Formula	Space group	Case	Functional	Result
rhombohedral CdK₂Ge₂F₁₂	R3m	-	DFT-HSE06	calculated E_g^dir 6.66 eV
HfGa5Al2B4	P-3m1	wavelength: 532, thickness: 10	DFT-PBEsol	chroma √(a*² + b*²) 2; solar absorptance α_s (flat surface) 17 %; visible light transmittance of a 10 nm thick film 11 %; width of the hyperbolic energy window 0.00 eV
tetragonal Mg₃Pt₃Ge₂Bi	I-4m2	-	DFT-r2SCAN	net magnetization 0.00 μ_B/atom
RuAsTe	P21/c	temperature: 300	Boltzmann equation in PET-MAD, on a structure that the potential relaxed and DFT didn't	average phonon thermal conductivity at 300 K from Boltzmann transport with an ML potential 20.01 W/(m·K); lattice thermal conductivity along the most conductive direction at 300 K from the Boltzmann transport equation with a machine-learned potential 20.68 W/(m·K); lattice thermal conductivity along the least conductive direction at 300 K (BTE, machine-learned potential) 18.98 W/(m·K); ratio of largest to smallest principal lattice thermal conductivity at 300 K from the phonon Boltzmann equation with a machine-learnt potential 1.09; mean phonon thermal conductivity κ_ph at 300 K for isotopically pure material (Boltzmann transport, machine-learned force field) 21.66 W/(m·K); mean relative phonon linewidth at 300 K (BTE, machine-learning potential) 0.3 %